Calculated properties

| crystal | system | method | remark | ΔE$_{B}$(Hf 4f7/2) relative to the substrate line [eV] | initial-state term of ΔE$_{B}$(Hf 4f7/2) relative to the substrate line [eV] | Hf 4f7/2 final-state shift vs. the substrate line [eV] |
|---|---|---|---|---|---|---|
| aminated monoclinic HfO$_{2}$(001) slab with 3.8 NH$_{2}$ and 3.8 OH per nm², both in bridge sites | surface Hf atom (bonded to 5 O and N, and to Cl of the adsorbate; 1.2 Å below the adsorbate-free surface's top heavy atom) beside intact adsorbed BCl3, surface coverage 0.95 nm⁻² | r2SCAN ΔSCF on r2SCAN+rVV10 geometries | its lab check passed, but had no case like this; the surface is metastable, as it has a lower form; less sure for a transition metal in a compound | 0.26 | 0.19 | 0.07 |